Computed values

crystal & space group & case & theory & remark & atomic volume [Å3/atom] \\
\hline
Ru$_{x}$Cr$_{1-x}$Si (x = 0.5) & P2$_{1}$3 & random solid solution & r2SCAN & - & 12.7 \\
Cu2Hg0.25Fe0.75GeS4 & I-42m & random alloy & r2SCAN & - & 18.8 \\
CuIn0.233Sc0.767O2 & R-3m & random alloy & r2SCAN & - & 12.9 \\
(Co$_{x}$Fe$_{1-x}$)$_{2}$MnAl (x = 0.25) & Fm$\bar{3}$m & random solid solution & r2SCAN & The cell didn't keep the structure that is given, since it was strained by 9%, so its values are those of a distorted form & 12.5 \\
W(Te$_{1-x}$Se$_{x}$)$_{2}$ (x = 0.3665) & P6$_{3}$/mmc & random solid solution & r2SCAN+rVV10 & - & 24.0 \\
Pb$_{x}$Cd$_{1-x}$Te (x = 0.943) & Fm$\bar{3}$m & random solid solution & r2SCAN+rVV10 & - & 33.8 \\
Nb1.25Fe0.75O5 & C2/c & random alloy & r2SCAN & - & 10.9 \\
CdSe$_{1-x}$Te$_{x}$ (x = 0.25) & P6$_{3}$mc & random solid solution & r2SCAN+rVV10 & - & 29.9 \\